First-principles data

r2SCAN+U predicts that orthorhombic BaV10O15 (barium vanadium oxide) in Cmce, no. 64 has a Ba-projected mean phonon frequency of 83 cm⁻¹, a V-projected mean phonon frequency of 288 cm⁻¹ and an O-projected mean phonon frequency of 451 cm⁻¹. r²SCAN gives cubic Al6Sr4O12Se in I-43m, no. 217 (remark: signs depend on the cell's orientation) a 41 component of the linear electro-optic tensor r of 1.06 pm/V. r²SCAN predicts that trigonal InAlWO6 (indium aluminum tungsten oxide) in P-31c, no. 163 (at 300 K) has a median heat-carrier MFP of 48 nm, a median v_g of heat-carrying phonons of 3.0 km s⁻¹ and a median relaxation time τ of the heat carriers of 12 ps. r²SCAN predicts that A15 AlV3 (remark: without LO-TO splitting) has a highest phonon wavenumber at q = 0 (without LO–TO splitting) of 355 cm⁻¹. GGA-PBEsol gives monoclinic Pd5Se4 (palladium selenide) in P21/c, no. 14 a Drude plasma frequency of 2.8 eV, a Fermi-surface rms of the electron group velocity of 0.38 ×10⁶ m/s, a sum of the spin-up and spin-down DOS at the Fermi energy of 0.38 per eV per atom, a λ of 0.26, a transport electron-phonon coupling constant of 0.26 and a phonon energy ħω where cumulative λ_tr(ω) reaches λ_tr/2 of 12 meV. r²SCAN gives low kalsilite (AlKSiO4) a high-frequency dielectric constant of 2.36, a vibrational part of the static dielectric constant of 3.63, a refractive index n of 1.54, a n_max − n_min of 0.004, a normal-incidence reflectance below the band gap of 0.045 and an electronic polarizability of 7.49 Å³ per formula unit. When it is measured, the refractive index is 1.54 (kalsilite, at 589 nm, single listed value) and the size of the birefringence is 0.005 (kalsilite, at 589 nm). r2SCAN+rVV10 and r2SCAN predicts that trigonal Se in P3121, no. 152 has a dimensionless Fröhlich coupling strength for electrons of 0.123, an electron polaron binding energy of 2.1 meV, an effective mass of the electron polaron of 0.22 m₀, a hole polaron coupling constant (Froehlich alpha) of 0.205, a stabilisation energy of the hole polaron of 3.5 meV and a polaronic hole mass of 0.41 m₀. r2SCAN+U gives SrWF6 in P-1 an average on-site harmonic force constant for strontium of 108 N/m, an average on-site harmonic force constant for tungsten of 616 N/m and an average on-site harmonic force constant for fluorine of 131 N/m.